We ran BEEF-vdW on tetragonal ZnAl2SiN4 (space group I-42m) and found that its average volume per atom is 10.6 Å^3/atom. When monoclinic Rb2TlInO4 (space group P2/m) (+1% (010) biaxial strain) is calculated with r²SCAN+D3(BJ)-ATM (remark: without LO-TO splitting), the top zone-centre optical mode is 464 cm-1. We ran DFT-PBEsol on Ti3Ru2Ir (space group P4/mmm) and found that its (ρλ)_ab is 10.41 10⁻¹⁶ Ω m², its product of resistivity and electron mean free path along the c direction is 20.86 10⁻¹⁶ Ω m², its Poisson's ratio from the Hill-averaged bulk and shear moduli is 0.329, its polycrystalline longitudinal elastic wave velocity vl is 5.862 km/s, its shear sound speed (polycrystalline) is 2.959 km/s and its ΘD (elastic) is 407.2 K. When tetragonal La2CoGaSb (space group P4/mmm) is calculated with HISS, the calculated electronic band gap is 0.00 eV.